DFT results

crystal; space group; case; functional; remark; result
H-passivated Si(100)-(2×1), each dimer atom bonded to one H; -; reaction Si-H* + VCl4 → Si-VCl3* + HCl (ligand exchange on a hydrogen-ended surface), 1.18 nm² simulation cell; transition-state theory on rev-vdW-DF2//r2SCAN+rVV10; not checked against measurements; "log₁₀ of the first-order rate constant for reaction from the adsorbed state, in s⁻¹, at 300 °C 2.6; log₁₀ of the first-order rate constant for reaction from the adsorbed state, in s⁻¹, at 400 °C 4.0"
α-cristobalite SiO2(101) with 4.9 single silanols per nm²; -; band of the Si-O stretch of OH bonded to Hf and Si (one mode per cell) at the reacting site before the step O-HfCl3* + O → O-HfOCl2* + Cl (earlier: HfCl4 binds at O-H and loses Cl as HCl), 1.6 nm² cell; DFT-PBEsol; -; average length of the stretching bonds 1.685 angstrom
amorphous In-Ga-Zn oxide (In:Ga:Zn = 3:2:1); -; "O atom (neighbours Ga at 1.86 Å (which has 4 O), Zn at 1.92 Å (4 O), In at 2.15 Å (5 O); 2.91 Å from the defect) at an O vacancy (charge 0; the missing O was bonded to 3 In; nearest metals In at 1.7 Å, In at 2.0 Å, In at 2.3 Å, Ga at 3.0 Å and Ga at 3.5 Å)"; HSE06 on r2SCAN geometries; "such values missed their lab check; a learned potential made the glass"; "C_Q (e²qQ/h) of ¹⁷O 5.33 MHz; asymmetry ηQ of the quadrupole coupling tensor 0.31"
surface reaction CH₃CH₂OH(ads) + F(ads) → CH₃CH₂O(ads) + HF(ads) on Ru(0001) bearing 11.8 preadsorbed F per nm²; -; periodic surface cell of 1.02 square nanometres; optB88-vdW//rev-vdW-DF2; "not checked against measurements; an adsorbed state may be short-lived"; reaction energy for separately adsorbed reactants and products -0.09 eV
bare TiN(100); -; "Si atom (in SiH2; bonded to 2 H, and to N of the surface) of the adsorbed product of the step SiH3* → SiH2* + H* (earlier: SiH3(NiPr2) dissociates at its bond to NiPr2), coverage 0.86 per nm²"; r2SCAN on r2SCAN+rVV10 geometries; the product may have lower forms; "net Bader charge of the silicon atom in the ground state 1.47 e; final-state partial charge on Si from Bader analysis, including the charge of the core hole 0.98 e; core-hole-induced increase in the adsorbate's Bader electron count (overestimates CT) 0.91"
iridium monosilicide (IrSi); Pnma; vacancy-mediated In diffusion, substitutional on the Si site, paired with a Si vacancy, b < a < c setting; optB86b-vdW on r2SCAN geometries; not checked against measurements; impurity–vacancy binding energy (positive if attractive) 0.40 eV
monoclinic HfO2; P21/c; N on O's site next to a vacancy of O, on the O site with 4 Hf neighbours at a mean 2.20 Å and the O site with 3 Hf neighbours at a mean 2.08 Å, net spin 1 μB at charge +2 and 0 μB at charge +1, in a metastable form at charge +2; DD-r2SCAN; "one charge is never the lowest (negative U); the host also self-traps holes; such barriers missed their lab check, and real ones can be far lower"; ΔEb for h⁺ capture (Marcus), initial charge state +1 0.00 eV
amorphous indium zinc oxide with an atomic In:Zn ratio of 5:1; -; "O atom (bonded to 2 In and 1 Zn; to 3 In and 1 Zn without the defect; 3.47 Å from the defect) at an O vacancy (charge 0; the missing O was bonded to 4 In; nearest metals In at 1.9 Å, In at 2.3 Å, In at 2.5 Å, In at 2.7 Å and Zn at 3.1 Å)"; LAK on r2SCAN geometries; "such values missed their lab check; a learned potential made the glass; it may ionize in a larger cell"; C_Q (e²qQ/h) of ¹⁷O 3.55 MHz
initially bare amorphous InGaZnO4, then modified (added HBr: 1.7 per nm²); -; recoil ejection of Br from the surface, kick along the outward normal to the Br atom, which has 1 Br-Ga bond to the surface and lies 0.52 Å below the highest atom, 1.16 nm² cell at 0 K; r2SCAN molecular dynamics; "not checked against measurements; a learned potential made the glass; from the kinematics of one elastic head-on hit from behind, so not a sputtering threshold"; "min. He ion impact energy for threshold recoil 26.8 eV; min. Ne ion impact energy for threshold recoil 7.55 eV; min. Ar ion impact energy for threshold recoil 5.47 eV; min. Kr ion impact energy for threshold recoil 4.87 eV; min. Xe ion impact energy for threshold recoil 5.17 eV; threshold electron energy for knock-on ejection 154 keV"
Sn_Zn near the a-Al₂O₃/a-InGaZn₄O₇ interface; -; interface 2, depth 1.4 Å into a-InGaZn₄O₇, 4 oxygen neighbors; DFT-r2SCAN; "one site in one model; includes a wider rearrangement of the stack; not converged with the cell's size; the same calculation in HSE06 missed its lab check"; effective correlation energy U (negative for negative-U behavior), charge state +1 -0.64 eV
zinc blende GaN with Mg on 16.7% of the cation sites and Ta on 8.33% of the cation sites; -; stress-free, one quasi-random Ga36Mg8Ta4N48 cell; r2SCAN+rVV10; -; "effective coordination number of gallium 3.9; mean bond length at Ga sites 1.948 angstrom; effective coordination number of tantalum 4.0; mean bond length at Ta sites 1.943 angstrom; effective coordination number of magnesium 3.9; mean bond length at Mg sites 2.046 angstrom"
one adsorbed V atom on an W(110) substrate; -; -; r2SCAN+rVV10; functionals disagree on its spin; "adatom–W bond length (shortest) at the lowest-barrier diffusion transition state 2.47 angstrom; adatom z coordinate at the saddle point of the easiest hop, with the clean surface's topmost atom at z = 0 1.99 angstrom; Bader charge in the transition state (TS) of the easiest hop 0.49 e; magnitude of the adatom's Hirshfeld magnetic moment (spin only) at the easiest hop's transition state 2.47 μB"
clean β-Si₃N₄ (0001) surface after reconstruction; -; one impact of a neutral 5 eV H atom, normal incidence, aimed 0.1 Å from the highest Si atom, along a line passing 0.10 Å from Si 0.6 Å below the top and 1.66 Å from N at the top, slab at 0 K, depths measured down from the host's highest atom, negative above it; r2SCAN molecular dynamics; one trajectory, not a mean; "slab KE at t = 0.3 fs 0.00 eV; slab KE at t = 2.3 fs 0.00 eV; slab KE at t = 4.3 fs 0.00 eV; slab KE at t = 6.4 fs 0.02 eV; slab KE at t = 7.6 fs 0.12 eV; slab KE at t = 10.1 fs 0.48 eV"
a-InGaZnO (In:Ga:Zn = 1:2:1); -; "O atom (bonded to 1 In and 2 Ga; 2.87 Å from the defect) at an O vacancy holding one H (charge +1; as H on metal; the missing O was bonded to 2 Ga and 1 Zn; nearest metals Ga at 1.7 Å, Zn at 2.2 Å, Ga at 2.9 Å, Ga at 3.0 Å and Zn at 3.3 Å)"; LAK on r2SCAN geometries; "such values missed their lab check; a learned potential made the glass; includes a lasting rearrangement of the glass"; C_Q (e²qQ/h) of ¹⁷O 4.69 MHz
bixbyite diindium trioxide; Ia3̄; substitutional Mg impurity at the In site complexed with a substitutional Hf impurity at the In site, most stable configuration of each charge state; HSEsol; not checked against measurements; "(0/+1) charge transition level above the VBM 0.32 eV; dε(+1/0)/dP, referenced to the VBM -7 meV/GPa; pressure coefficient of the energy separation from the (+1/0) level up to the CBM 42 meV/GPa"
amorphous In-Ga oxide (In:Ga = 3:1); -; "Ga atom (bonded to 5 O; to 6 O without the defect; 2.17 Å from the defect) at an O vacancy holding one H (charge +1; as H on metal; the missing O was bonded to 3 In and 1 Ga; nearest metals In at 2.1 Å, Ga at 2.2 Å, In at 2.2 Å, In at 2.5 Å and In at 3.4 Å)"; LAK on r2SCAN geometries; "such values missed their lab check; a learned potential made the glass"; nuclear quadrupole coupling constant C_Q of ⁷¹Ga -16.6 MHz